First-principles data

Tutton salt Rb2Mn(SO4)2·6H2O
functional: HSE06
computed least direct gap: 5.33 eV

Na4RaSb2 (R-3m)
functional: HSE06
computed least direct gap: 1.27 eV
computed band gap with spin-orbit coupling: 1.05 eV
computed least direct gap with spin-orbit coupling: 1.05 eV

Ba2FeNbO6 (Fm-3m)
functional: HSE06
computed least direct gap: 3.37 eV

CaMnSi (P4/nmm)
functional: HSE06
computed least direct gap: 0.45 eV

Bi2ScS4Br (C2/m)
functional: HSE06
computed least direct gap: 2.63 eV
computed band gap with spin-orbit coupling: 1.98 eV
computed least direct gap with spin-orbit coupling: 2.02 eV

Hg3H2As2O8 (C2/c)
functional: HSE06
computed least direct gap: 3.65 eV
computed band gap with spin-orbit coupling: 3.48 eV
computed least direct gap with spin-orbit coupling: 3.64 eV

C14H14Cl2Zr (C2/c)
functional: r2SCAN+rVV10
computed least direct gap: 2.59 eV

elpasolite Cs2KGaF6
functional: HSE06
computed least direct gap: 8.69 eV
computed band gap with spin-orbit coupling: 8.68 eV